First-principles data

Calculations on GaSeS in #1 with PBEsol yield a shear modulus (Hill average) of 18.22 GPa, a Young's modulus (Hill average) of 44.56 GPa and a Poisson's ratio (Hill average) of 0.223.
With PET-MAD-S 1.6 (machine-learned potential), we obtain for Al$_{6}$Ga$_{4}$PdAgLi$_{6}$ in #189 a shear modulus (Hill average) of 42.89 GPa, a Young's modulus (Hill average) of 104.9 GPa, an elastic constant C11 of 144.9 GPa, an elastic constant C12 of 33.55 GPa, an elastic constant C13 of 34.94 GPa and an elastic constant C33 of 85.81 GPa.
With MACE-MPA-0 (machine-learned potential), we obtain for Ni$_{3}$Pd$_{2}$Mn$_{2}$Fe in #10 (remark: not the ground state) a shear modulus (Hill average) of 69.46 GPa, a Young's modulus (Hill average) of 181.2 GPa, a highest zone-centre vibration of the computed cell of 258.4 cm⁻¹, a Poisson's ratio (Hill average) of 0.304, a longitudinal speed of sound in a polycrystal of 5.308 km/s and a transverse speed of sound in a polycrystal of 2.816 km/s.
With PET-OMat-S (machine-learned potential), we obtain for FeAgI$_{4}$ in #82 (remark: not the ground state) a shear modulus (Hill average) of 2.91 GPa, a Young's modulus (Hill average) of 6.97 GPa, an elastic constant C11 of 6.29 GPa, an elastic constant C12 of 0.46 GPa, an elastic constant C13 of 3.90 GPa and an elastic constant C33 of 10.00 GPa.
Calculations on Pt$_{2}$SnO$_{6}$ in #12 with SevenNet-l3i5+D3(BJ) (machine-learned potential) yield a shear modulus (Hill average) of 34.97 GPa, a Young's modulus (Hill average) of 89.33 GPa and a Poisson's ratio (Hill average) of 0.277.
With MACE-MPA-0 (machine-learned potential), we obtain for Sn$_{2}$Rh in #225 a shear modulus (Hill average) of 25.74 GPa, a Young's modulus (Hill average) of 70.20 GPa, an elastic constant C11 of 121.1 GPa, an elastic constant C12 of 68.19 GPa, an elastic constant C44 of 25.29 GPa and a Poisson's ratio (Hill average) of 0.364.
Calculations on InHf$_{4}$C$_{2}$As in #187 with PET-MAD-S 1.6 (machine-learned potential) yield a shear modulus (Hill average) of 102.0 GPa, a Young's modulus (Hill average) of 245.9 GPa, an elastic constant C11 of 260.6 GPa, an elastic constant C12 of 53.88 GPa, an elastic constant C13 of 77.33 GPa and an elastic constant C33 of 328.5 GPa.
Calculations on Au$_{2}$MnMg in #225 with PET-OMat-S (machine-learned potential) yield a shear modulus (Hill average) of 25.01 GPa, a Young's modulus (Hill average) of 69.03 GPa, an elastic constant C11 of 103.7 GPa, an elastic constant C12 of 91.76 GPa, an elastic constant C44 of 57.83 GPa and a Poisson's ratio (Hill average) of 0.380.
Calculations on Zr3TiPd12 in P-3m1 with EAM (force field) yield a shear modulus (Hill average) of 29.18 GPa, a Young's modulus (Hill average) of 82.38 GPa, a highest zone-centre vibration of the computed cell of 224.5 cm⁻¹, an energy of mixing from TiPd3 and ZrPd3 in the P63/mmc structure of -4.669 meV/atom, a Poisson's ratio (Hill average) of 0.412 and a longitudinal speed of sound in a polycrystal of 4.434 km/s.
Calculations on SnSi$_{2}$Ge$_{6}$C in #8 with PBEsol yield a shear modulus (Hill average) of 51.73 GPa, a Young's modulus (Hill average) of 127.2 GPa, a highest zone-centre vibration of the computed cell of 606.0 cm⁻¹, an energy of mixing from SnSi8C and SnGe8C in the Cm structure of 11.63 meV/atom, a Poisson's ratio (Hill average) of 0.230 and a Vickers hardness (empirical estimate) of 7.811 GPa.
Calculations on FeMn$_{2}$B$_{2}$ in #127 with SevenNet-l3i5 (machine-learned potential) yield a shear modulus (Hill average) of 89.61 GPa, a Young's modulus (Hill average) of 238.6 GPa, an elastic constant C11 of 358.3 GPa, an elastic constant C12 of 201.5 GPa, an elastic constant C13 of 209.1 GPa and an elastic constant C33 of 234.3 GPa.
Calculations on RbCsH$_{2}$Cl$_{4}$ in #97 with PBEsol yield a shear modulus (Hill average) of 5.89 GPa, a Young's modulus (Hill average) of 15.40 GPa, an elastic constant C11 of 20.76 GPa, an elastic constant C12 of 12.60 GPa and an elastic constant C13 of 8.62 GPa.
With PET-OMat-S (machine-learned potential), we obtain for Ir$_{4}$YGe$_{6}$ in #121 a shear modulus (Hill average) of 61.96 GPa, a Young's modulus (Hill average) of 162.9 GPa, an elastic constant C11 of 251.1 GPa, an elastic constant C12 of 84.75 GPa, an elastic constant C13 of 89.00 GPa and an elastic constant C33 of 291.2 GPa.
With PBEsol, we obtain for Zn$_{8}$SeTe$_{7}$ in #25 a shear modulus (Hill average) of 24.57 GPa, a Young's modulus (Hill average) of 63.64 GPa, a Poisson's ratio (Hill average) of 0.295, a longitudinal speed of sound in a polycrystal of 3.848 km/s, a transverse speed of sound in a polycrystal of 2.075 km/s and an elastic Debye temperature of 229.3 K.
With MACE-MPA-0 (machine-learned potential), we obtain for MoW$_{4}$Ta in #11 a shear modulus (Hill average) of 135.2 GPa, a Young's modulus (Hill average) of 358.4 GPa, a Poisson's ratio (Hill average) of 0.325, a longitudinal speed of sound in a polycrystal of 5.515 km/s, a transverse speed of sound in a polycrystal of 2.806 km/s and an elastic Debye temperature of 369.1 K.
Calculations on ScAcTeO$_{6}$ in #149 with MACE-MPA-0 (machine-learned potential) yield a shear modulus (Hill average) of 52.13 GPa, a Young's modulus (Hill average) of 136.2 GPa, an elastic constant C11 of 214.9 GPa, an elastic constant C12 of 99.29 GPa, an elastic constant C13 of 73.79 GPa and an elastic constant C33 of 154.7 GPa.
With HSE06, we obtain for PtAl$_{2}$In$_{6}$O$_{8}$ in #225 a shear modulus (Hill average) of 64.52 GPa, a Young's modulus (Hill average) of 169.0 GPa, an elastic constant C11 of 271.3 GPa, an elastic constant C12 of 86.62 GPa, an elastic constant C44 of 50.57 GPa and a Poisson's ratio (Hill average) of 0.310.
With PET-OMat-S (machine-learned potential), we obtain for Zn$_{2}$Ca$_{2}$Sr$_{3}$Ba$_{5}$ in #44 a shear modulus (Hill average) of 7.64 GPa, a Young's modulus (Hill average) of 19.02 GPa, a highest zone-centre vibration of the computed cell of 119.6 cm⁻¹, an energy of mixing from Ba4CaZn and Sr4CaZn in the P4/mmm structure of -0.003 meV/atom, a Poisson's ratio (Hill average) of 0.244 and a longitudinal speed of sound in a polycrystal of 2.595 km/s.
With PET-OMat-S (machine-learned potential), we obtain for SnTiMg$_{2}$Cu$_{4}$S$_{2}$Te$_{6}$ in #8 a shear modulus (Hill average) of 16.23 GPa, a Young's modulus (Hill average) of 43.86 GPa, a highest zone-centre vibration of the computed cell of 367.0 cm⁻¹, an energy of mixing from Cu2MgSnSTe3 and Cu2MgTiSTe3 in the Cm structure of 0.910 meV/atom, a Poisson's ratio (Hill average) of 0.351 and a longitudinal speed of sound in a polycrystal of 3.781 km/s.
Calculations on WCaSrO$_{5}$ in #1 with MACE-MPA-0 (machine-learned potential) yield a shear modulus (Hill average) of 20.89 GPa, a Young's modulus (Hill average) of 56.42 GPa, a highest zone-centre vibration of the computed cell of 763.3 cm⁻¹, an energy of mixing from Ca2WO5 and Sr2WO5 in the C2 structure of 7.854 meV/atom, a Poisson's ratio (Hill average) of 0.350 and a longitudinal speed of sound in a polycrystal of 4.297 km/s.
With PET-MAD-S 1.6 (machine-learned potential), we obtain for Al$_{4}$PdSi in #141 a shear modulus (Hill average) of 33.61 GPa, a Young's modulus (Hill average) of 90.34 GPa, an elastic constant C11 of 121.1 GPa, an elastic constant C12 of 89.67 GPa, an elastic constant C13 of 75.11 GPa and an elastic constant C33 of 146.4 GPa.
With MACE-MPA-0+D3(BJ) (machine-learned potential), we obtain for ScLu$_{3}$H$_{4}$O$_{4}$Se$_{4}$ in #8 a shear modulus (Hill average) of 29.23 GPa, a Young's modulus (Hill average) of 76.59 GPa, a highest zone-centre vibration of the computed cell of 3280 cm⁻¹, an energy of mixing from LuHOSe and ScHOSe in the P21/m structure of 1.764 meV/atom, a Poisson's ratio (Hill average) of 0.310 and a longitudinal speed of sound in a polycrystal of 4.009 km/s.
With PBEsol, we obtain for Li$_{2}$SiSe$_{2}$S in #36 a shear modulus (Hill average) of 12.32 GPa, a Young's modulus (Hill average) of 32.98 GPa, a Poisson's ratio (Hill average) of 0.339, a longitudinal speed of sound in a polycrystal of 4.102 km/s, a transverse speed of sound in a polycrystal of 2.026 km/s and an elastic Debye temperature of 243.9 K.
With HSE06, we obtain for chalcopyrite BeSiAs$_{2}$ a shear modulus (Hill average) of 64.43 GPa, a Young's modulus (Hill average) of 154.3 GPa, an elastic constant C11 of 148.7 GPa, an elastic constant C12 of 52.39 GPa, an elastic constant C13 of 52.88 GPa and an elastic constant C33 of 151.4 GPa.
With PET-OMAD-S (machine-learned potential), we obtain for Pt$_{2}$Rh$_{3}$Ir$_{2}$ in #12 a shear modulus (Hill average) of 172.5 GPa, a Young's modulus (Hill average) of 437.8 GPa, a highest zone-centre vibration of the computed cell of 218.7 cm⁻¹, a Poisson's ratio (Hill average) of 0.269, a longitudinal speed of sound in a polycrystal of 5.462 km/s and a transverse speed of sound in a polycrystal of 3.070 km/s.
Calculations on IrCoY$_{7}$Te$_{2}$ in #8 with MACE-MPA-0 (machine-learned potential) yield a shear modulus (Hill average) of 30.20 GPa, a Young's modulus (Hill average) of 78.43 GPa, a highest zone-centre vibration of the computed cell of 176.4 cm⁻¹, an energy of mixing from Y7Co2Te2 and Y7Ir2Te2 in the Imm2 structure of -0.744 meV/atom, a Poisson's ratio (Hill average) of 0.298 and a longitudinal speed of sound in a polycrystal of 4.059 km/s.
Calculations on CoPTe in Pbca with PBEsol yield a shear modulus (Hill average) of 98.74 GPa, a Young's modulus (Hill average) of 238.5 GPa, a highest zone-centre vibration of the computed cell of 424.5 cm⁻¹, a Poisson's ratio (Hill average) of 0.208, a longitudinal speed of sound in a polycrystal of 6.022 km/s and a transverse speed of sound in a polycrystal of 3.658 km/s.
Calculations on ScPdGa in P-62m with PET-OMat-S (machine-learned potential) yield a shear modulus (Hill average) of 43.08 GPa, a Young's modulus (Hill average) of 113.5 GPa, an elastic constant C11 of 171.8 GPa, an elastic constant C12 of 84.10 GPa, an elastic constant C13 of 81.75 GPa and an elastic constant C33 of 116.0 GPa.
Calculations on Cs$_{3}$FrH$_{4}$O$_{4}$ in #1 with PBEsol yield a shear modulus (Hill average) of 11.27 GPa, a Young's modulus (Hill average) of 29.16 GPa, a highest zone-centre vibration of the computed cell of 3332 cm⁻¹, an energy of mixing from FrHO and CsHO in the Cmc21 structure of 0.942 meV/atom, a Poisson's ratio (Hill average) of 0.294 and a longitudinal speed of sound in a polycrystal of 2.685 km/s.
Calculations on Ga$_{2}$AlMn$_{6}$B$_{6}$ in #12 with SevenNet-l3i5 (machine-learned potential) yield a shear modulus (Hill average) of 88.38 GPa, a Young's modulus (Hill average) of 236.3 GPa, a highest zone-centre vibration of the computed cell of 817.2 cm⁻¹, an energy of mixing from Mn2AlB2 and Mn2GaB2 in the Cmmm structure of 1.498 meV/atom, a Poisson's ratio (Hill average) of 0.337 and a longitudinal speed of sound in a polycrystal of 7.311 km/s.
Calculations on RaF$_{2}$ in #225 with PET-MAD-S 1.6 (machine-learned potential) yield a shear modulus (Hill average) of 20.00 GPa, a Young's modulus (Hill average) of 53.37 GPa, an elastic constant C11 of 72.31 GPa, an elastic constant C12 of 44.24 GPa, an elastic constant C44 of 25.37 GPa and a Poisson's ratio (Hill average) of 0.334.
With PBEsol, we obtain for CdPbOCl$_{2}$ in #14 a shear modulus (Hill average) of 12.52 GPa, a Young's modulus (Hill average) of 32.70 GPa, a Poisson's ratio (Hill average) of 0.306, a longitudinal speed of sound in a polycrystal of 2.720 km/s and a transverse speed of sound in a polycrystal of 1.439 km/s.